Simulation summary

formula & symmetry & case & method & remark & result \\
\hline
Ge4Si7Sn & Cm & - & r2SCAN & doubtful: it includes the strain energy of another functional's geometry & formation energy 0.07 eV/atom \\
NTa2 & P-31m & P dopant on a N site (site 2 of 2), 1 in 9 & PBEsol & - & substitution energy 3.15 eV \\